Computed values

According to vdW-DF2, rock-salt YSb [Fm-3m] has a density of states within about 0.4 eV of the Fermi energy of 0.143 states/eV per atom.
At the DFT (PBE) level, a Nb dopant on a Ta site (site 1 of 4) in TaSiC2 [P3m1] (1 of 12 replaced) (remark: doubtful: the average over energy may be far from the value at the Fermi level itself, and can even change the other way) shows a density of states within about 0.4 eV of the Fermi energy of 0.244 states/eV per atom.
At the TPSS level, a neutral interstitial O atom in AlB2-type TiB2 (calculated in a cell of 24 atoms) shows a density of states within about 0.4 eV of the Fermi energy of 0.186 states/eV per atom.
At the WC level, TiNb2Co9 [Cmmm] shows a density of states within about 0.4 eV of the Fermi energy of 1.205 states/eV per atom and a maximum atom-resolved spin moment of 0.000 μ_B.
At the DFT (PBEsol) level, an Al dopant on a Si site (next to 2 Ge, 4 Ti and 3 Zr) in ZrTiSiGe [Pm] (12.5% Al substitution) shows a density of states within about 0.4 eV of the Fermi energy of 0.415 states/eV per atom.
According to DFT (PBE), a neutral P vacancy in LaFe4P12 [Im-3] (34-atom cell) has a density of states within about 0.4 eV of the Fermi energy of 0.251 states/eV per atom.
At the DFT (PBE) level, a neutral Ti vacancy in TiNbSiGe [Cm] (calculated in a cell of 32 atoms) shows a density of states within about 0.4 eV of the Fermi energy of 0.521 states/eV per atom.
According to DFT (PBE), a Ga dopant on a Cu site (next to 4 Al, 4 Cu and 4 Pd) in FePd3Cu3Al [P-4m2] (16.7% Ga substitution) has a density of states within about 0.4 eV of the Fermi energy of 0.614 states/eV per atom, a degree of spin polarisation around E_F of -51.81 %, a cell spin magnetic moment of 6.833 μ_B and a maximum atom-resolved spin moment of 2.990 μ_B.
At the r2SCAN+rVV10 level, Cu substituting for Ir in NiIrSi2 [Pmn21] (25% Cu) shows a density of states within about 0.4 eV of the Fermi energy of 0.231 states/eV per atom.
According to DFT (PBEsol), Hf2TiC3 [Cmmm] has a density of states within about 0.4 eV of the Fermi energy of 0.151 states/eV per atom.
According to DFT (PBEsol), a neutral interstitial H atom in TiIrO4 [Cmmm] (calculated in a cell of 24 atoms) has a density of states within about 0.4 eV of the Fermi energy of 0.316 states/eV per atom.
According to DFT (r2SCAN), LiRhAl2 [Fm-3m] has a density of states within about 0.4 eV of the Fermi energy of 0.357 states/eV per atom.